Calculated properties

We ran HISS on an oxygen vacancy near the a-SiO2/β-Ga2O3(-201) interface (2.9 Å into the β-Ga2O3 from interface 1, total charge +2, reaction: H in the O vacancy + H on a nearby anion → the vacancy + H2) (remark: one path at one site in one model; not checked against measurements) and found that its forward activation energy is 0.66 eV, its Ea,rev is 0.46 eV and its energy of reaction (final minus initial state) is 0.21 eV.